First-principles data

| Crystal | Space group | Case | Functional | Remark | Result |
|---|---|---|---|---|---|
| Mo2 S8 W1 Zr1 | Pmm2 | ε_[100] = -2%, uniaxial | PBE+D3(BJ) | - | energy relative to the unstrained cell 4.660 meV/atom; uniaxial stress, positive in tension -4.087 GPa |
| Ge2 O8 Si1 Zr1 | Cmmm | under biaxial strain of -1.6% in the (001) plane | revPBE | - | energy relative to the unstrained cell 5.152 meV/atom; mean in-plane stress, positive in tension -5.202 GPa |
| monoclinic CoSb<sub>2</sub> | P2<sub>1</sub>/c | ε_[100] = +1%, uniaxial | PET-MAD-S 1.6 (machine-learned potential) | - | energy relative to the unstrained cell 1.048 meV/atom; uniaxial stress, positive in tension 1.663 GPa |
| Ce1 La1 Ni1 O4 | I4mm | under biaxial strain of -1.5% in the (001) plane | PET-OMat-S (machine-learned potential) | doubtful: it relaxed to a cell whose proportions differ from the given one's by over 8% | energy relative to the unstrained cell 4.422 meV/atom; mean in-plane stress, positive in tension -3.606 GPa |
| ordered Ga<sub>0.2</sub>Al<sub>0.8</sub>P | Cm | +2% (001) biaxial strain, out-of-plane dimension fixed | GFN1-xTB (tight binding) | - | energy relative to the unstrained cell 8.206 meV/atom; mean in-plane stress, positive in tension 2.941 GPa |
| 1T-SnSSe | - | under biaxial strain of +0.75% in the (0001) plane | LDA | - | energy relative to the unstrained cell 0.960 meV/atom; mean in-plane stress, positive in tension 0.964 GPa |
| H1 O1 Rb1 | P2<sub>1</sub>/m | under biaxial strain of -0.8% in the (001) plane | PET-OMAD-S (machine-learned potential) | - | energy relative to the unstrained cell 0.370 meV/atom; mean in-plane stress, positive in tension -0.449 GPa |
| ordered Sn<sub>0.125</sub>Ge<sub>0.125</sub>Si<sub>0.75</sub> | Cm | under biaxial strain of +1.6% in the (010) plane | PET-MAD-S 1.6 (machine-learned potential) | - | energy relative to the unstrained cell 5.515 meV/atom; mean in-plane stress, positive in tension 2.500 GPa |